{"formula": "orthorhombic Co₁₅Ni₂Pb", "sg": "Cmcm", "xc": "DFT-r2SCAN", "E_form [eV atom⁻¹]": 0.03}